First-principles data

Compound & Space group & System & Method & E_strained − E_unstrained [meV atom⁻¹] & Half-trace of the in-plane stress tensor (compression negative) [GPa] \\
\hline
monoclinic ordered Mg0.5Zn0.5Bi2O6 & Pm & biaxially strained by +1.6% in the (001) plane & DFT (PBEsol) & 4.148 & 3.014 \\